Computed values

compound; symmetry; system; functional; remark; result
amorphous HfO2 surface with an F coverage of 6.7 nm⁻²; -; ligand transfer F* + Ga(NMe2)3 → NMe2* + GaF(NMe2)2, which hands NMe2 to a top Hf atom (originally bonded to 5 F and 1 O), surface area of 1.19 nm² per cell; HSE06-D3(BJ)//r²SCAN+rVV10; "not checked against measurements; one patch of a glass that a learned potential made; the surface is metastable, as it has a lower form"; "adsorption energy before reaction (negative if bound) -2.43 eV; reaction energy from the separated reactants to the adsorbed products, before desorption -1.09 eV; energy of reaction from isolated reactants to desorbed products, with the surface in its most stable structure found -0.03 eV"
TiSi2; Fddd; free-standing 0.5 nm thick (111) film, with a the shortest axis and c the longest, 8 atomic layers, both faces Si-terminated and cut 0.28 Å above the next Si layer; RPBE on rescaled r²SCAN geometries; partly reconstructed from the ideal cut; density of states at the Fermi level 0.481 states/(eV atom)
slab of Si(100)-(2×1) with the dimer atoms capped by one OH each along one side of the row and one H each along the other, and 2.5 OH per nm² subsequently exchanged for Cl; -; recoil ejection of Cl from the surface, Cl atom 0.16 Å below the topmost atom, with 1 Cl-Si bond to the surface, 5.048 eV recoil along the outward surface normal, 1.18 nm² cell, 0 K, single trajectory; r²SCAN molecular dynamics; -; "sphere-integrated magnetic moment on the Cl after 10.3 fs 0.00 Bohr magnetons; sphere-integrated magnetic moment on the Cl after 22.3 fs 0.00 Bohr magnetons; sphere-integrated magnetic moment on the Cl after 35.8 fs 0.00 Bohr magnetons; sphere-integrated magnetic moment on the Cl after 55.3 fs 0.35 Bohr magnetons; sphere-integrated magnetic moment on the Cl after 77.8 fs 0.45 Bohr magnetons"
C; Fd-3m; Cl on C's site, charge +2, spin 1/2, about C3v symmetry, nucleus: C with 4 C at 1.54 to 1.55 Å, 2.54 Å from the atom with the most spin, mean of 6 alike; HSE06; -; "carbon-13 contact hyperfine coupling 6.52 MHz; dipolar ¹³C hyperfine coupling constant T (A∥ = a_iso + 2T) 1.08 MHz; spin-up minus spin-down electron count in the atom's Voronoi cell 0.006 electrons; l = 0 projected spin population in the atom's PAW sphere 0.001 electrons; site-projected net spin of p character (PAW sphere) 0.004 electrons"
the aqueous cleavage of the B-O bond of B(OH)2-OH by H2O2 (keeping its O-O bond); -; 3 further explicit waters, etchant at 1 mol/L, associative path; DLPNO-CCSD(T)/CBS//B3LYP-D4 plus ωB97M-V/SMD solvation; this method missed its lab check; "ΔG‡ at 25 °C (maximum rise in G from the reactants or any prior minimum) 69.4 kJ mol⁻¹; log₁₀(k_TST/s⁻¹) per bond (25 °C, [etchant] = 1 M) 0.6"
amorphous InGaZnO4; -; O atom (neighbours Zn at 1.91 Å (which has 4 O), In at 2.09 Å (5 O), In at 2.18 Å (6 O), In at 2.27 Å (6 O)), sample 4, generated by quenching, no defect introduced; r²SCAN ΔSCF; "not checked against measurements; a learned potential made the glass"; O 1s core-level shift (CLS) from the mean O binding energy in the pristine film 0.19 eV
Ru; P63/mmc; hop of a single Pd impurity into an adjacent Ru vacancy, migration path of 2.64 Å, initial-to-final site vector (0.33, 0.67, 0.5) in crystal coordinates; PBEsol + a wind-force scattering model; "the same calculation in r2SCAN missed its lab check; the calculated sign isn't robust; its sign is often wrong in transition metals"; electromigration wind-force coefficient K, Z*_wind × ρ, with j parallel to the jump vector (negative = force in the direction of electron flow) 9 micro-ohm cm
the aqueous cleavage of the Si-N bond of Si(NH2)3-NHCH3 (a cluster model of SiCN) by HF with H3O⁺; -; 3 further explicit waters, etchant at 1 mol/L, its parts already together, associative path; LC-ωPBE-D3(BJ)/SMD//B3LYP-D4; this method missed its lab check; "Gibbs free energy of the third intermediate (adduct) relative to the separated reactants at 25 °C -132.7 kJ mol⁻¹; free energy of the fourth transition state (forming the Si–F bond) with respect to the isolated reactants at 25 °C -91.5 kJ mol⁻¹; ΔG(INT4) vs. separated reactants (adduct, 25 °C) -167.3 kJ mol⁻¹; relative Gibbs energy of transition state 5 (Si–N scission, 25 °C, separated reactants = 0) -123.2 kJ mol⁻¹; ΔG of the product complex vs. separated reactants (25 °C) -215.7 kJ mol⁻¹"
NH2OH-induced In-O bond rupture in the In(OH)2(H2O)-OIn(OH)2(H2O) cluster model of In2O3 in aqueous media with the reagent's O as the donor atom; -; 3 additional explicit H₂O, etchant at 1 mol L⁻¹, path starting with binding of the new group at the metal center; PBE0-D3(BJ)/SMD//B3LYP-D4; "this method missed its lab check; includes the metal's uptake of water; the metal may hold too few waters; forms with a further bridge, which can be much lower, were left out"; "G(reactant complex) − G(separated reactants) at 25 °C -25.2 kJ mol⁻¹; ΔG_TS1 relative to the sum of the isolated reactants (In–O bond making, T = 25 °C) -5.4 kJ mol⁻¹; ΔG of the first intermediate (bond unbroken, new non-aqua ligand on the metal) vs. separated reactants at 25 °C -21.9 kJ mol⁻¹; relative Gibbs energy ΔG of INT2 (bond uncleaved, incoming non-water group bound to the metal, 25 °C, separated reactants as zero) -34.0 kJ mol⁻¹; free energy of the third transition state (In-O bond breaking) with respect to the isolated reactants at 25 °C -6.7 kJ mol⁻¹; ΔG of the product complex vs. separated reactants (25 °C) -16.2 kJ mol⁻¹"
CH3NCH(a) → CH2NCH(a) + H(a) on the Si-terminated (10-12) face of TaSi2; -; -; optB88-vdW//rev-vdW-DF2; "not checked against measurements; the surface itself rearranges"; reaction energy at infinite separation of the adsorbed species -0.05 eV
zinc-blende InAs; -; chlorine-for-arsenic substitution (ClAs), charge state +2, free-carrier scattering neglected; PBEsol (partly with r²SCAN force constants) + T-matrix and Boltzmann transport; "the same calculation in r2SCAN missed its lab check on dopants that give free carriers; the defect's scattering is probably a little low; the host's gap nearly or wholly closes in this functional"; "number density of defects degrading the 300 K lattice thermal conductivity by 10% 5.6e+18 cm⁻³; number density of defects degrading the 300 K lattice thermal conductivity by 50% 1e+20 cm⁻³"
amorphous oxide with a metal composition of In:Ga:Zn = 2:2:1; -; Ga atom (bonded to 5 O at 1.87 to 2.09 Å), sample 7, generated by quenching, no defect introduced; r²SCAN with semicore states; "such values missed their lab check; a learned potential made the glass"; ⁷¹Ga quadrupolar coupling constant C_Q -22.9 MHz
4H-SiC; -; chlorine-for-carbon substitution neighboring a silicon monovacancy (ClC–VSi), 4H polytype, charge 0, spin 1/2, on the hexagonal site of C and the quasi-cubic site of Si, about C1 symmetry, nucleus: Si with 4 C at 1.84 to 1.90 Å, 1.84 Å from the atom with the most spin, the higher in isotropic coupling's size of 2 such; DD-PBE0 on HSE06 geometries; -; spin-up minus spin-down electron count in the atom's Voronoi cell 0.004 electrons
W_n cluster (n = 2) on a clean wurtzite ZnO(10-10) slab; -; lowest total energy among the structures sampled, no cluster-surface reaction; r²SCAN+rVV10; "this method missed its lab check; rests on an intact structure that is metastable against reacting with the surface"; "−E_form per atom of the adsorbed cluster, relative to isolated adatoms (positive = stable) 1.67 eV; binding energy of one atom to the rest of the adsorbed cluster, relative to an isolated adatom (positive if bound) 3.33 eV; formation energy per atom relative to the bulk metal 3.95 eV; Eb/n relative to isolated gas-phase atoms (positive = bound) 4.40 eV"
gas-phase dissociation SnMe3(NHMe) → SnMe2(NHMe) + CH3; -; -; B2GP-PLYP-D3(BJ)//ωB97X-D3(BJ); not checked against measurements; dissociation energy at 0 K 2.77 eV
Co; P63/mmc; self-supporting film (orientation (0001), thickness 0.79 nm), 4 ML thick; PBEsol; -; "separation of atomic planes 1 and 2 from the top after relaxation 1.917 Å; separation of atomic planes 2 and 3 from the top after relaxation 2.041 Å; separation of atomic planes 3 and 4 from the top after relaxation 1.917 Å"